First-principles data

BaMo(PO₄)₂ [C2/m, monoclinic] | the filling of voids (a learned potential's choice of filling) | Li atoms taken up per formula unit: 1
Li₂NiMn₂TiO₈ [C2/m, monoclinic] | the filling of voids (a learned potential's choice of filling) | Li atoms taken up per formula unit: 2